We ran PET-MAD-S 1.6 (machine-learned potential) on Nb3V2CN4 (Amm2, #38) (+4.5% biaxial strain in the (010) plane) and found that its atomic volume is 11 Å³/atom.